DFT results

crystal, space group, case, functional, result, experiment
NiAuIn4, No. 123, -, HSE06 hybrid DFT, K0 81 GPa, -
CsAsSTe, No. 160, -, r2SCAN meta-GGA, CBM effective mass 0.16 m₀, -
hexagonal Na3P, -, -, TM, formation enthalpy -0.34 eV/atom, formation enthalpy = -32 kcal/mol (Na3As type)
Sb3GaN2As2, No. 38, on the lattice of In3GaN2As2, HSE06 hybrid DFT, computed band gap Eg 0.00 eV, -